{"formula": "cubic Gd3ZrO", "sg": "Pm-3m, #221", "xc": "DFT-r2SCAN", "density [g/cm³]": 8.14, "energy above competing phases [meV/atom]": 122, "cohesive energy [eV/atom]": 5.24, "states at Fermi level [per eV per atom]": 0.86}
{"formula": "tetragonal Cu2ZnGeTe4(100)/tetragonal AlInP2(100) [zincblende (110)] interface", "xc": "r2SCAN+rVV10", "work of separation [J/m²]": 0.895, "shortest distance across [Å]": 2.23, "interface dipole [eV]": 0.372}
{"formula": "ZnTe/ZnSe heterojunction grown on ZnSe0.5Te0.5(001)", "expt.": "the interface of ZnSe with ZnTe: valence band offset 0.8 eV (in size, approximate value)", "xc": "HSE06 with spin–orbit coupling", "electron barrier from the first layer into the second [eV]": -0.868, "hole barrier from the first layer into the second [eV]": 0.896, "calculated first layer's gap [eV]": 2.02, "calculated second layer's gap [eV]": 2.05}
{"formula": "orthorhombic Cd3TeS2", "sg": "Fdd2, #43", "xc": "r2SCAN+rVV10", "calculated band gap [eV]": 1.18}
{"formula": "cubic ZnSe(100) on top of trigonal SrMg2Bi2(0001)", "xc": "r2SCAN+rVV10 with HSE06 band edges", "valence offset (film less substrate) [eV]": -1.78, "conduction offset (film less substrate) [eV]": 0.00182}
{"formula": "cubic CaF2(111)/hexagonal LaBr3(10-10) interface", "xc": "r2SCAN+rVV10", "work of separation [J/m²]": 0.135, "shortest distance across [Å]": 2.92, "interface dipole [eV]": 0.0968}
{"formula": "PbGeO3/NaSbO3 heterojunction grown on NaSbO3(001)", "xc": "a dielectric-dependent hybrid with spin–orbit coupling", "remark": "this method failed a lab check: barrier for electrons", "electron barrier from the first layer into the second [eV]": 1.22}
{"formula": "cubic Cu(110)/tetragonal RuO2(100) interface", "xc": "r2SCAN+rVV10", "work of separation [J/m²]": 1.92, "shortest distance across [Å]": 1.93, "contact potential [eV]": -1.30}
{"formula": "Rh on Si(001)", "xc": "DFT-r2SCAN", "interface energy [J/m²]": -3.94}
{"formula": "Pm-3m HoTl(110) on Pmc21 AlGaN2(100) [wurtzite (11-20)], fit 2", "xc": "r2SCAN+rVV10", "shortest distance across [Å]": 2.26, "interface dipole [eV]": -0.507}
{"formula": "P-3m1 PdTe2(0001) on F-43m BAs(110)", "xc": "r2SCAN+rVV10 with HSE06 band edges", "remark": "this method failed a lab check: a barrier's change between two metals on one substrate", "electron barrier [eV]": 1.30, "hole barrier [eV]": 0.458}
{"formula": "orthorhombic LaGaO3(100) on top of orthorhombic LaRhO3(100)", "xc": "r2SCAN+rVV10 with HSE06 band edges", "valence offset (film less substrate) [eV]": -1.52, "conduction offset (film less substrate) [eV]": 1.84}